DFT results

Task: estimate the r2SCAN+U result for MgCo4P12O36 in P1.
Answer: average QTAIM atomic volume of Mg 4.9 Å3, average QTAIM atomic volume of Co 8.7 Å3, average QTAIM atomic volume of P 2.9 Å3 and average QTAIM atomic volume of O 15.5 Å3